Calculated properties

formula, space group, system, method, substitution energy [eV]
Si5C4Ge, Cm, "P substituting for Si (site 3 of 5), 1 in 15", PET-OMat-S (machine-learned potential), 1.49